Computed values

Q: What does DFT-r2SCAN give for C_i in β-trisilicon tetranitride (most favourable atomic arrangement for each defect charge) (remark: the supercell may bias an open shell's anisotropy; not checked against measurements)?
A: The dE_f/dε_∥ ((001) biaxial strain, tension positive, charge state -1, EF = E_VBM) is -40 meV/%, the minimum ∂E_form/∂ε over orientations, uniaxial tension along [100] with lateral relaxation, charge state -1, Fermi level at Ev is -47 meV/% and the formation energy change per unit tensile strain under [100] uniaxial stress, highest value over orientations, q = -1, EF at the valence band maximum is 25 meV/%.

Q: What does DD-r2SCAN give for Fe on Ti's site in anatase TiO2 [I41/amd] (in its lowest form at each charge) (remark: the supercell may bias an open shell's anisotropy; not checked against measurements)?
A: The dE_f/dε_∥ ((001) biaxial strain, tension positive, charge state -1, EF = E_VBM) is -61 meV/% and the strain derivative of the defect formation energy under uniaxial tension along [100], charge state -1, Fermi level at the VBM is -24 meV/%.

Q: What does DFT-HSE06 give for W_Hf in HfZrO4 (hafnium zirconate) [Pc, monoclinic] (ordered alloy, lowest-energy configuration for each charge state) (remark: the supercell may bias an open shell's anisotropy; not checked against measurements)?
A: The slope of the defect formation energy versus biaxial strain in the (001) plane (tensile positive) for charge state 0 is 51 meV/% and the ∂E_form/∂ε for [100] uniaxial loading with free lateral relaxation, tensile strain positive, charge 0 is 22 meV/%.

Task: estimate the DFT-r2SCAN result for N_O-Vac_Mg in rocksalt magnesium monoxide (most favourable atomic arrangement for each defect charge) (remark: the supercell may bias an open shell's anisotropy; not checked against measurements).
Answer: (dE_f/dε_∥)_min over orientations, (001) biaxial strain, tension positive, q = +1, EF = E_VBM -135 meV/%, max. slope of formation energy vs. (001) biaxial tensile strain across orientational variants of the defect, q = +1, EF = VBM -54 meV/%, minimum ∂E_form/∂ε over orientations, uniaxial tension along [110] with lateral relaxation, charge state +1, Fermi level at Ev -64 meV/% and formation energy change per unit tensile strain under [110] uniaxial stress, highest value over orientations, q = +1, EF at the valence band maximum 10 meV/%

Task: estimate the DD-r2SCAN result for Al_Hf-N_O in ferroelectric orthorhombic hafnium(IV) oxide (most favourable atomic arrangement for each defect charge) (remark: the supercell may bias an open shell's anisotropy; not checked against measurements).
Answer: dE_f/dε_∥ ((001) biaxial strain, tension positive, charge state +3, EF = E_VBM) -64 meV/% and strain derivative of the defect formation energy under uniaxial tension along [100], charge state +3, Fermi level at the VBM -59 meV/%

Q: What does DFT-HSE06 give for F_i-H_i in m-zirconium(IV) oxide (most favourable atomic arrangement for each defect charge) (remark: the supercell may bias an open shell's anisotropy; not checked against measurements)?
A: The dE_f/dε_∥ ((001) biaxial strain, tension positive, charge state +1, EF = E_VBM) is -43 meV/% and the strain derivative of the defect formation energy under uniaxial tension along [100], charge state +1, Fermi level at the VBM is 43 meV/%.

Q: What does DFT-r2SCAN give for Ru_Ge in rutile germanium(IV) oxide [P42/mnm, tetragonal] (most favourable atomic arrangement for each defect charge) (remark: the supercell may bias an open shell's anisotropy; not checked against measurements)?
A: The dE_f/dε_∥ ((001) biaxial strain, tension positive, charge state -1, EF = E_VBM) is -72 meV/% and the strain derivative of the defect formation energy under uniaxial tension along [100], charge state -1, Fermi level at the VBM is -19 meV/%.

Q: What does DD-r2SCAN give for Tc on Ga's site in beta-Ga2O3 [C2/m] (in its lowest form at each charge) (remark: the supercell may bias an open shell's anisotropy; not checked against measurements)?
A: The slope of the defect formation energy versus biaxial strain in the (001) plane (tensile positive) for charge state 0 is -104 meV/% and the ∂E_form/∂ε for [100] uniaxial loading with free lateral relaxation, tensile strain positive, charge 0 is -10 meV/%.